Computed values

According to HSE06+D3(BJ), an O vacancy near the interface of amorphous HfO2 on monolayer WSe2 (3.2 Å into the amorphous HfO2 from interface 1, at a site bonded to 3 Hf) (remark: one site in one model; the defect moves or rebonds away from this site; this method missed its lab check) has a vertical level above valence band of monolayer WSe2 (charge 0 to +1) of 1.03 eV, a relaxation energy after the vertical transition (charge 0 to +1) of 0.67 eV and a mass-weighted displacement ΔQ between the charge states (+1/0) of 6.5 amu^½ Å.